First-principles data

When a neutral vacant silver site (Va_Ag) (7-fold site) in Ag2H2OFI (P21) (28-atom supercell, elemental reference states) is calculated with hybrid DFT (HSE06) (remark: doubtful: it includes the strain energy of another functional's geometry), the formation energy is 1.5 eV. When a neutral vacant scandium site (Va_Sc) in ScNb2B6 (P-31m) (54-atom supercell, elemental reference states) is calculated with hybrid DFT (HSE06) (remark: doubtful: it includes the strain energy of another functional's geometry), the formation energy is 3.9 eV.